Relaxed structures from a DFT study of Si on P's site at the In core of the perfect 60° dislocation in InP (F-43m)

They can include metastable forms and reference structures, such as a clean host or a free molecule. Learned potentials proposed many of the starting structures, and made any amorphous part.

The defect in the dipole's cell (In288P287Si, net moment 0.9 μB), relaxed in r2SCAN:
576
Lattice="19.6787 -20.5315 -0.9592 23.5939 20.5315 0.4259 0 0 16.707" pbc="T T T"
P 23.942 -3.842 -0.067
In 19.057 -2.973 -0.072
In 26.361 -2.978 -0.08
P 16.711 -3.878 0.036
P 21.716 -7.254 0.122
P 29.092 -7.196 0.133
In 24.124 -6.403 0.086
P 31.587 -3.595 0.097
P 21.513 -17.534 0.212
In 23.97 -16.657 0.204
P 24.137 -14.091 0.224
In 26.583 -13.258 0.229
P 26.644 -10.674 0.19
In 21.781 -9.815 0.2
In 29.08 -9.804 0.215
In 16.912 -6.418 0.206
In 31.523 -6.232 0.196
P 11.42 -0.638 0.221
In 16.809 -16.682 0.275
P 16.953 -14.126 0.341
In 19.346 -13.241 0.265
P 19.382 -10.683 0.262
In 14.626 -9.849 0.399
P 14.555 -7.318 0.408
In 12.063 -3.089 0.449
In 34.195 -2.896 0.409
P 12.247 -10.71 0.539
In 9.827 -6.617 0.644
P 42.134 -0.465 0.585
In 37.467 0.434 0.617
P 35.005 -0.416 0.695
P 7.411 -7.328 0.769
P 9.803 -4.128 0.804
P 38.007 2.956 0.776
In 5.353 -2.932 0.933
In 33.45 4.069 0.943
In 35.858 7.304 0.893
P 33.441 6.577 1.009
P 6.034 -0.446 1.14
In 1.311 0.466 1.106
P 31.09 3.194 1.079
In 31.016 10.687 1.111
In 8.561 0.39 1.162
P 9.211 2.898 1.193
In 28.657 7.359 1.182
P 28.617 9.884 1.213
In 11.794 3.611 1.28
P 11.774 6.253 1.256
P 26.307 6.433 1.311
In 14.19 7.208 1.32
P 14.21 9.82 1.257
P 21.486 9.811 1.342
In 16.645 10.671 1.325
In 23.883 10.692 1.308
P 23.95 13.25 1.347
P 16.726 13.254 1.327
In 26.343 14.152 1.299
P 16.858 2.954 1.442
In 26.446 3.886 1.359
P 19.116 6.387 1.381
In 21.522 7.248 1.368
In 19.17 14.093 1.368
P 19.399 16.656 1.436
P 26.542 16.702 1.397
In 21.855 17.547 1.44
P 14.921 -0.552 1.471
P 24.106 2.959 1.472
In 19.268 3.822 1.471
In 17.268 0.405 1.628
P 22.161 -0.463 1.72
P 29.315 -0.423 1.727
In 24.531 0.424 1.701
P 20.284 -3.848 2.036
In 22.671 -2.988 1.994
In 31.414 0.858 2.009
P 27.685 -3.802 2.058
In 15.503 -3.003 2.106
In 30.129 -2.885 2.112
P 25.378 -7.243 2.187
In 20.493 -6.4 2.203
In 27.803 -6.376 2.202
In 20.354 -16.659 2.307
P 20.524 -14.101 2.348
In 22.941 -13.231 2.313
P 22.994 -10.666 2.289
P 30.279 -10.728 2.317
In 25.416 -9.816 2.27
P 18.112 -7.274 2.294
P 32.734 -7.174 2.307
P 17.937 -17.571 2.355
In 15.804 -13.238 2.439
In 18.191 -9.823 2.354
P 15.809 -10.698 2.475
In 13.364 -6.484 2.509
In 35.202 -6.39 2.454
P 13.223 -3.962 2.517
P 35.392 -3.811 2.505
In 11.05 -9.911 2.643
In 37.905 -2.993 2.569
P 11.017 -7.402 2.714
P 38.564 -0.485 2.7
In 41.012 0.431 2.682
In 34.037 0.673 2.82
In 6.284 -6.441 2.876
In 8.772 -3.175 2.919
In 36.944 3.917 2.874
P 6.372 -3.905 3.004
P 34.553 3.159 3.011
P 37.012 6.445 2.967
In 32.256 7.375 3.113
P 2.442 -0.426 3.192
In 4.909 0.466 3.224
In 29.915 4.05 3.177
P 32.218 9.889 3.183
P 9.521 -0.733 3.281
P 5.476 2.994 3.25
In 7.986 3.798 3.277
P 8.104 6.381 3.281
P 29.864 6.56 3.256
In 10.569 7.187 3.331
In 13.008 10.74 3.332
In 27.443 10.729 3.314
In 13.567 0.27 3.439
P 13.138 2.844 3.391
P 15.453 6.367 3.424
In 25.111 7.285 3.401
P 17.863 9.808 3.418
P 25.065 9.835 3.393
In 20.282 10.665 3.431
P 27.48 13.267 3.377
In 22.778 14.114 3.443
P 27.643 3.011 3.452
In 15.558 3.783 3.499
In 22.897 3.839 3.545
P 22.733 6.395 3.462
In 17.876 7.233 3.46
P 20.363 13.231 3.453
P 23.007 16.671 3.521
In 25.426 17.591 3.496
P 20.515 2.965 3.58
P 18.54 -0.459 3.759
P 25.76 -0.47 3.828
In 20.917 0.422 3.771
In 28.083 0.497 3.761
P 23.938 -3.845 4.11
In 19.056 -2.975 4.104
In 26.354 -2.987 4.11
P 16.711 -3.88 4.213
P 21.716 -7.255 4.298
P 29.093 -7.19 4.311
In 24.124 -6.406 4.264
P 31.58 -3.573 4.269
P 21.515 -17.533 4.39
In 16.803 -16.683 4.45
In 23.971 -16.656 4.381
P 24.138 -14.09 4.401
In 26.584 -13.255 4.405
In 19.344 -13.241 4.441
P 19.381 -10.684 4.438
P 26.645 -10.67 4.367
In 21.781 -9.816 4.376
In 29.081 -9.801 4.391
In 16.91 -6.419 4.383
In 31.523 -6.226 4.368
P 11.42 -0.639 4.397
P 16.949 -14.128 4.517
In 14.624 -9.851 4.575
P 14.554 -7.32 4.584
In 12.063 -3.09 4.625
In 34.202 -2.895 4.586
P 12.245 -10.714 4.715
In 9.826 -6.619 4.82
P 42.136 -0.465 4.764
In 37.463 0.433 4.794
P 7.41 -7.33 4.946
P 34.993 -0.414 4.873
P 9.802 -4.129 4.98
P 37.998 2.955 4.95
In 5.353 -2.932 5.11
In 33.447 4.062 5.122
In 35.856 7.3 5.07
P 33.44 6.57 5.184
P 6.034 -0.445 5.317
In 8.561 0.39 5.339
In 1.312 0.467 5.284
P 31.086 3.19 5.257
In 31.015 10.683 5.288
P 9.211 2.899 5.37
P 11.774 6.253 5.433
In 28.658 7.353 5.358
P 14.211 9.819 5.434
P 28.617 9.878 5.389
In 11.794 3.61 5.457
In 26.451 3.876 5.535
P 26.309 6.423 5.483
In 14.191 7.207 5.497
In 21.519 7.25 5.547
P 21.485 9.812 5.52
In 16.646 10.671 5.502
In 23.881 10.695 5.487
P 16.727 13.254 5.505
P 23.949 13.252 5.525
In 19.172 14.093 5.545
In 26.342 14.154 5.477
P 14.918 -0.554 5.647
P 16.857 2.953 5.619
P 24.107 2.958 5.645
In 19.265 3.823 5.649
P 19.115 6.387 5.558
P 19.401 16.656 5.613
P 26.542 16.703 5.574
In 21.856 17.546 5.617
In 17.264 0.404 5.804
P 22.159 -0.464 5.894
P 29.322 -0.425 5.881
In 24.527 0.423 5.881
P 20.284 -3.849 6.213
P 27.682 -3.803 6.242
In 22.67 -2.989 6.173
In 31.415 0.861 6.202
In 15.502 -3.004 6.282
In 30.126 -2.895 6.295
In 25.416 -9.817 6.448
P 25.378 -7.243 6.365
In 20.493 -6.401 6.38
In 27.803 -6.379 6.383
P 17.933 -17.571 6.529
In 20.351 -16.66 6.483
P 20.523 -14.101 6.523
In 22.94 -13.231 6.489
P 22.993 -10.666 6.466
P 30.279 -10.726 6.493
In 18.191 -9.824 6.531
P 18.112 -7.275 6.471
P 32.733 -7.168 6.48
In 15.803 -13.238 6.616
In 35.203 -6.39 6.63
P 15.809 -10.699 6.652
In 13.363 -6.485 6.686
P 13.222 -3.963 6.693
P 35.392 -3.811 6.684
In 37.906 -2.994 6.746
In 11.049 -9.913 6.82
P 11.016 -7.404 6.89
P 38.557 -0.485 6.878
In 41.008 0.431 6.858
In 34.038 0.677 7.006
In 6.283 -6.442 7.051
In 8.772 -3.175 7.095
In 36.943 3.917 7.052
P 37.011 6.445 7.144
P 6.372 -3.906 7.18
P 34.552 3.161 7.192
In 32.256 7.371 7.289
P 2.442 -0.426 7.37
In 4.909 0.467 7.401
P 5.476 2.995 7.427
In 29.915 4.046 7.363
P 29.865 6.557 7.433
P 32.218 9.885 7.359
P 9.522 -0.733 7.457
In 7.986 3.799 7.453
P 8.104 6.382 7.458
In 10.57 7.187 7.508
In 13.007 10.742 7.506
In 27.443 10.726 7.489
In 13.567 0.269 7.617
P 13.138 2.843 7.568
P 27.643 3.008 7.628
P 15.454 6.365 7.601
P 22.734 6.393 7.637
In 17.876 7.232 7.638
In 25.113 7.28 7.575
P 17.863 9.807 7.596
P 25.066 9.831 7.567
In 20.282 10.665 7.609
P 20.364 13.231 7.631
P 27.48 13.265 7.552
In 22.778 14.114 7.621
In 15.558 3.781 7.677
In 22.9 3.837 7.723
P 23.008 16.671 7.699
In 25.427 17.591 7.674
P 20.516 2.965 7.755
P 18.537 -0.459 7.934
In 20.913 0.422 7.946
In 28.079 0.493 7.926
P 25.756 -0.472 8
P 23.937 -3.846 8.288
In 19.055 -2.975 8.281
In 26.353 -2.987 8.298
In 24.123 -6.407 8.443
P 16.71 -3.88 8.389
P 31.579 -3.576 8.445
P 26.645 -10.671 8.544
P 21.715 -7.256 8.475
P 29.093 -7.192 8.49
In 31.523 -6.229 8.546
P 21.513 -17.533 8.566
In 16.802 -16.683 8.626
In 23.97 -16.656 8.557
P 24.137 -14.09 8.577
In 26.584 -13.256 8.582
In 19.344 -13.242 8.617
P 19.381 -10.685 8.615
In 21.781 -9.816 8.553
In 29.081 -9.803 8.569
In 16.91 -6.42 8.559
P 11.42 -0.639 8.575
P 16.95 -14.128 8.693
In 14.624 -9.852 8.752
P 14.553 -7.321 8.761
In 12.063 -3.091 8.802
In 34.201 -2.894 8.766
P 12.245 -10.714 8.892
P 42.133 -0.464 8.941
In 9.826 -6.619 8.996
In 37.457 0.433 8.974
P 7.41 -7.33 9.122
P 34.986 -0.412 9.059
P 37.998 2.954 9.128
P 9.802 -4.129 9.157
In 35.855 7.299 9.248
In 5.353 -2.933 9.287
In 33.442 4.059 9.306
P 31.085 3.181 9.44
P 33.439 6.568 9.362
P 6.035 -0.446 9.494
In 8.561 0.389 9.515
In 1.31 0.467 9.461
P 9.211 2.898 9.546
In 28.658 7.352 9.535
In 31.015 10.684 9.463
In 11.794 3.609 9.633
P 11.774 6.252 9.608
P 14.212 9.816 9.606
P 28.617 9.878 9.564
In 26.456 3.874 9.72
P 19.116 6.386 9.736
P 26.309 6.422 9.657
In 14.191 7.204 9.672
In 21.522 7.247 9.725
P 21.486 9.81 9.697
In 16.646 10.67 9.678
In 23.883 10.691 9.663
P 23.95 13.249 9.701
P 16.728 13.253 9.681
In 19.172 14.093 9.722
In 26.343 14.152 9.654
P 14.921 -0.552 9.825
P 16.859 2.953 9.797
P 24.109 2.957 9.82
In 19.268 3.821 9.826
P 19.401 16.656 9.791
P 26.543 16.702 9.751
In 21.856 17.547 9.794
P 29.304 -0.433 10.03
In 17.268 0.405 9.983
P 22.151 -0.466 10.065
In 24.521 0.421 10.056
P 20.282 -3.849 10.389
P 27.682 -3.806 10.423
In 22.669 -2.989 10.353
In 31.396 0.843 10.383
P 25.377 -7.246 10.543
In 15.503 -3.003 10.459
In 30.127 -2.895 10.476
P 22.993 -10.667 10.642
In 25.415 -9.818 10.626
P 18.111 -7.275 10.647
P 32.736 -7.183 10.65
In 20.492 -6.401 10.557
In 27.802 -6.381 10.564
P 17.933 -17.572 10.705
In 20.351 -16.66 10.659
P 20.523 -14.102 10.7
In 22.939 -13.232 10.666
P 30.279 -10.731 10.669
In 18.191 -9.823 10.707
In 15.805 -13.238 10.792
P 15.81 -10.698 10.828
In 35.201 -6.391 10.806
In 13.364 -6.484 10.862
P 13.223 -3.962 10.87
P 35.393 -3.813 10.86
In 37.904 -2.993 10.923
In 11.049 -9.911 10.996
In 41.004 0.431 11.035
P 11.016 -7.402 11.067
P 38.554 -0.484 11.057
In 6.284 -6.442 11.228
In 34.022 0.679 11.195
In 36.944 3.916 11.23
In 8.773 -3.175 11.272
P 37.013 6.446 11.32
P 6.372 -3.906 11.357
P 34.553 3.162 11.372
P 2.442 -0.427 11.545
In 32.254 7.373 11.466
P 32.218 9.888 11.535
P 9.522 -0.733 11.634
In 4.909 0.466 11.577
P 5.475 2.993 11.603
In 7.985 3.797 11.63
In 29.916 4.04 11.55
P 8.104 6.379 11.634
P 29.864 6.555 11.608
P 13.139 2.844 11.745
In 10.569 7.185 11.684
P 25.067 9.829 11.744
In 13.008 10.733 11.679
In 27.444 10.726 11.665
P 27.48 13.265 11.729
In 13.568 0.27 11.794
P 27.645 2.991 11.798
P 15.453 6.367 11.778
P 22.736 6.391 11.815
In 17.876 7.232 11.815
In 25.116 7.277 11.752
P 17.863 9.807 11.772
In 20.282 10.665 11.786
P 20.363 13.231 11.807
In 22.778 14.113 11.797
In 25.426 17.59 11.85
P 20.519 2.964 11.932
In 15.558 3.783 11.854
In 22.905 3.834 11.901
P 23.007 16.67 11.875
P 18.544 -0.456 12.114
In 20.924 0.421 12.128
In 28.099 0.471 12.132
P 25.749 -0.472 12.158
P 23.937 -3.848 12.464
In 19.057 -2.973 12.458
In 26.356 -2.986 12.483
In 24.121 -6.407 12.62
P 16.712 -3.877 12.566
P 31.586 -3.617 12.615
P 21.512 -17.534 12.742
In 23.969 -16.658 12.734
P 26.643 -10.676 12.721
In 21.78 -9.817 12.729
In 29.079 -9.807 12.744
P 21.713 -7.257 12.651
P 29.092 -7.201 12.667
In 16.913 -6.416 12.735
In 31.525 -6.244 12.714
In 16.803 -16.684 12.802
P 24.136 -14.092 12.754
In 26.583 -13.26 12.758
In 19.344 -13.242 12.794
P 19.38 -10.685 12.791
P 11.42 -0.638 12.752
P 16.95 -14.128 12.87
In 14.631 -9.844 12.929
P 14.557 -7.315 12.938
In 34.186 -2.899 12.938
In 12.064 -3.09 12.979
P 12.251 -10.701 13.068
P 42.134 -0.465 13.116
In 9.827 -6.618 13.173
P 34.977 -0.415 13.243
In 37.445 0.432 13.152
P 7.411 -7.33 13.299
P 9.803 -4.129 13.334
P 38 2.953 13.305
In 35.869 7.315 13.424
In 5.353 -2.932 13.463
In 33.472 4.094 13.487
P 33.452 6.598 13.539
In 1.31 0.466 13.636
P 31.117 3.236 13.626
In 31.016 10.684 13.64
P 6.035 -0.446 13.67
In 8.561 0.39 13.692
P 9.211 2.898 13.723
In 28.66 7.352 13.71
P 28.618 9.879 13.741
In 11.794 3.61 13.81
P 11.774 6.253 13.786
P 26.312 6.418 13.833
P 14.21 9.819 13.786
In 23.884 10.691 13.839
In 26.343 14.152 13.83
In 26.463 3.867 13.887
P 19.117 6.386 13.912
In 14.19 7.207 13.85
In 21.522 7.247 13.9
P 21.486 9.81 13.873
In 16.645 10.67 13.855
P 23.95 13.249 13.878
P 16.725 13.253 13.858
In 19.17 14.092 13.898
P 26.542 16.702 13.927
P 14.921 -0.552 14.002
P 16.859 2.954 13.973
P 24.115 2.952 13.998
In 19.269 3.821 14.002
P 19.399 16.655 13.967
In 21.855 17.546 13.97
P 22.171 -0.461 14.249
Si 29.353 -0.453 14.205
In 17.269 0.405 14.16
In 24.551 0.414 14.234
In 22.672 -2.988 14.527
In 31.42 0.887 14.533
P 20.284 -3.847 14.567
P 27.688 -3.83 14.592
In 15.504 -3.002 14.636
In 30.151 -2.871 14.647
P 25.366 -7.26 14.719
In 20.494 -6.398 14.734
In 27.787 -6.39 14.735
In 20.35 -16.662 14.836
In 22.937 -13.237 14.843
P 22.987 -10.673 14.819
P 30.278 -10.729 14.847
In 25.409 -9.828 14.802
P 18.114 -7.271 14.824
P 32.732 -7.174 14.835
P 17.933 -17.572 14.882
P 20.521 -14.104 14.877
In 18.195 -9.819 14.885
In 15.813 -13.23 14.97
P 15.814 -10.691 15.006
In 13.365 -6.483 15.04
In 35.2 -6.39 14.983
P 13.223 -3.961 15.047
P 35.388 -3.812 15.034
In 37.901 -2.994 15.099
In 11.051 -9.909 15.174
P 11.017 -7.4 15.244
P 38.558 -0.486 15.227
In 41.007 0.431 15.209
In 6.284 -6.442 15.405
In 8.772 -3.175 15.449
In 34.015 0.706 15.381
In 36.963 3.933 15.409
P 6.372 -3.906 15.533
P 34.58 3.182 15.549
P 37.023 6.46 15.498
In 32.256 7.378 15.644
P 2.441 -0.427 15.722
In 29.904 4.054 15.714
P 32.219 9.892 15.714
P 9.522 -0.732 15.811
In 4.909 0.466 15.754
P 5.475 2.994 15.78
In 7.985 3.797 15.807
P 8.104 6.38 15.811
P 29.865 6.567 15.79
In 27.444 10.727 15.842
P 13.139 2.845 15.922
In 10.569 7.186 15.861
In 25.117 7.277 15.925
P 17.862 9.808 15.949
P 25.067 9.829 15.92
In 13.006 10.74 15.861
P 27.48 13.265 15.906
In 13.568 0.271 15.971
P 27.634 3.018 15.996
In 15.558 3.783 16.03
P 15.453 6.367 15.955
P 22.737 6.391 15.991
In 17.877 7.232 15.991
In 20.282 10.665 15.962
P 20.363 13.231 15.984
In 22.778 14.113 15.974
In 25.426 17.59 16.026
P 20.52 2.965 16.109
In 22.905 3.834 16.072
P 23.007 16.67 16.051
In 28.126 0.491 16.244
P 18.544 -0.457 16.289
In 20.924 0.422 16.301
P 25.777 -0.456 16.369
